* CdCoO₂ (R3m): PBE (remark: not the ground state; doubtful) density of electronic states g(E) within roughly 0.2 eV on either side of the Fermi level 0.258 states/eV per atom, spin polarization P close to the Fermi level -85.75 %
* WS3 (Pm-3m): GFN1-xTB (tight binding) average volume per atom 25 Å³/atom